Ag8InSn2 in C2/m by DFT (PBEsol) (remark: without LO-TO splitting) -> highest zone-center phonon frequency 145 cm⁻¹
Nb2MoNi in Fm-3m by DFT (r2SCAN) (remark: without LO-TO splitting) -> highest zone-center phonon frequency 226 cm⁻¹
Au2HgSnS2Te2 in Fmm2 by PET-MAD-S 1.6 (machine-learned potential) (remark: without LO-TO splitting) -> highest zone-center phonon frequency 287 cm⁻¹
LuAl2GaN4 in Cmmm by SevenNet-l3i5 (machine-learned potential) (remark: without LO-TO splitting) -> highest zone-center phonon frequency 764 cm⁻¹
Y2Mo2C3 in C2/m by PET-MAD-S 1.6 (machine-learned potential) (remark: without LO-TO splitting) -> highest zone-center phonon frequency 553 cm⁻¹
Ga7AlAs2Sb6 in Pm by PET-OMAD-S+D3(BJ) (machine-learned potential) (remark: without LO-TO splitting) -> highest zone-center phonon frequency 353 cm⁻¹
Sc2InSe in P63/mmc by PET-OMat-S (machine-learned potential) (remark: without LO-TO splitting) -> highest zone-center phonon frequency 255 cm⁻¹
PbH3Br in Cmc21 by DFT (LDA) (remark: without LO-TO splitting) -> highest zone-center phonon frequency 1752 cm⁻¹
Ca4TiSiO8 in Cmmm by DFT (PBEsol) (remark: without LO-TO splitting) -> highest zone-center phonon frequency 883 cm⁻¹
AgGaTeS in I212121 by PET-OMat-S+D3(BJ) (machine-learned potential) (remark: without LO-TO splitting) -> highest zone-center phonon frequency 316 cm⁻¹
Mo2S2SeTe in P3m1, -2% biaxial strain in the (0001) plane by rev-vdW-DF2 (remark: without LO-TO splitting) -> highest zone-center phonon frequency 429 cm⁻¹
IrCo4Rh2 in R3m by MACE-MPA-0 (machine-learned potential) (remark: without LO-TO splitting) -> highest zone-center phonon frequency 245 cm⁻¹
Ca8Co in Fm-3m by DFT (LDA) (remark: without LO-TO splitting) -> highest zone-center phonon frequency 216 cm⁻¹
Cd6S2SeTe3 in P3m1 by SevenNet-l3i5 (machine-learned potential) (remark: without LO-TO splitting) -> highest zone-center phonon frequency 252 cm⁻¹
SrLi2Y3S6 in C2/m by hybrid DFT (HSE06) (remark: without LO-TO splitting) -> highest zone-center phonon frequency 308 cm⁻¹
Zr6SnBi2 in P-62m by PET-OMat-S (machine-learned potential) (remark: without LO-TO splitting) -> highest zone-center phonon frequency 241 cm⁻¹